DFT results

| formula | symmetry | functional | result |
|---|---|---|---|
| Hf3B2Bi | P63/mmc | r2SCAN | imaginary part of the interband dielectric function at 0.5 eV 28; imaginary part of the interband dielectric function at 0.75 eV 28; imaginary part of the interband dielectric function at 1 eV 35; imaginary part of the interband dielectric function at 1.25 eV 34; imaginary part of the interband dielectric function at 1.5 eV 31; imaginary part of the interband dielectric function at 2 eV 21 |
| MgNiRh₄Al₂ | No. 123 | r2SCAN | L* 81; CIELAB a* (+ red, − green) 0.00; b* (CIELAB color) 2; C* (CIELAB color) 2 |